compound & symmetry & theory & result \\
\hline
Al$_{2}$Ga & Pnma, no. 62 & r²SCAN & ρλ product along the least favorable axis 6.51 ×10⁻¹⁶ Ω m² \\
CaLaCuGe & F-43m & r²SCAN & per-atom electron population of the occupied La(5d) states 2.4; normalized first moment of the occupied La 5d projected density of states about E$_{F}$ -2.45 eV; per-atom electron population of the occupied La(4f) states 0.2; normalized first moment of the occupied La 4f projected density of states about E$_{F}$ -1.50 eV; per-atom electron population of the occupied Cu(3d) states 9.8; normalized first moment of the occupied Cu 3d projected density of states about E$_{F}$ -2.97 eV \\
PtSn$_{2}$ & P2$_{1}$/c, no. 14 & r²SCAN & formation enthalpy -0.42 eV/atom \\
ScPtAl5 & P4/mmm & r²SCAN & DOS at the Fermi level 0.29 per eV per atom \\
Ag$_{3}$GaIn$_{4}$La$_{2}$ & P$\bar{4}$m2, no. 115 & r²SCAN & λ at the reflectance dip 420 nm; reflectance R(λ$_{dip}$) 50 % \\
ZnMnAl4Se8 & P-4 & r²SCAN+rVV10 shifted to the HSE06 gap & direct absorption edge (α = 1 μm⁻¹) 3.41 eV; calculated onset energy in excess of the band gap E$_{g}$ 0.09 eV; direct absorption edge (α = 10 μm⁻¹) 4.15 eV; absorption coefficient at 589 nm from direct transitions 0.00 per μm; ideal solar cell efficiency for a 0.5 μm thick absorber with direct absorption only 1.6 % \\
Br$_{6}$MgNpTl & P$\bar{3}$1c, no. 163 & HSE06 & calculated energy band gap 3.79 eV \\
YCu2Sn2 & P21/m & r²SCAN & ρλ product along the least favorable axis 22.2 ×10⁻¹⁶ Ω m² \\
Ru$_2$LaGeC & Cmcm, No. 63 & r²SCAN & colour parameter L* 74; CIE 1976 a* coordinate 2; b* -1; chroma C* 3 \\
Au$_{5}$Sr$_{2}$Zn$_{2}$ & P4/mmm, no. 123 & r²SCAN & closest Zn–Zn contact distance 2.52 Å; Au–Zn nearest-neighbor distance 2.58 Å; closest Au–Au contact distance 3.14 Å; Sr–Au nearest-neighbor distance 3.14 Å \\
AsBaSe$_{3}$ & P2$_{1}$/c, no. 14 & HSE06 & calculated minimum vertical gap between the valence and conduction bands 2.55 eV; calculated band-gap energy (incl. SOC) 2.40 eV \\
Ca$_{2}$GaGeN & P2$_{1}$/m, no. 11 & r²SCAN & conduction-band density-of-states effective mass 2.1 mₑ; effective density of states at the conduction band edge at room temperature 7.7e+19 cm⁻³; energy separation to the next conduction band 0.00 eV; effective hole mass 0.21 mₑ; hole DOS mass m$_{dh}$ 0.45 mₑ; effective density of states in the valence band at room temperature 7.6e+18 cm⁻³ \\
AlB$_{2}$Zr$_{2}$ & Cmmm, no. 65 & r²SCAN & DOS at the Fermi level 0.25 per eV per atom \\
Co$_{5}$Ir$_{3}$La$_{16}$ & Cm, no. 8 & r²SCAN & avg. Bader charge (La) 0.89 e; avg. Bader charge (Co) -1.64 e; avg. Bader charge (Ir) -2.02 e \\
FeMnNiO$_{4}$ & Imma, no. 74 & r²SCAN+U & Fe–O nearest-neighbor distance 1.89 Å; Mn–O nearest-neighbor distance 1.90 Å; Ni–O nearest-neighbor distance 2.05 Å \\
BaBr$_{6}$CsSc & P$\bar{3}$1c, no. 163 & r²SCAN+rVV10 & formation enthalpy -2.12 eV/atom \\